First-principles data

r2SCAN meta-GGA gives the Cu_Co defect in cubic cobalt silicide (CoSi₂) [#225] (remark: not checked against measurements) a relative formation energy of Cu (most stable site = 0) under extreme Co-rich conditions, at which a native defect forms at no energy cost of 0.00 eV, a relative formation energy of Cu (most stable site = 0) under extreme Si-rich conditions, at which a native defect forms at no energy cost of 0.00 eV and an E_f − E_f,min for Cu sites at mid-range chemical potentials of 0.00 eV.